Formula  Space group  Functional  Mean atomic volume [Å^3/atom]
orthorhombic Ga2TaGe2  Cmcm  DFT-r2SCAN  18.4
hexagonal Ni3VP3  P6_3/mcm  r2SCAN+rVV10  13.4
tetragonal SrBa4O5  I4/m  DFT-r2SCAN  20.5
monoclinic In3CuTe5  P2_1  r2SCAN+rVV10  33.0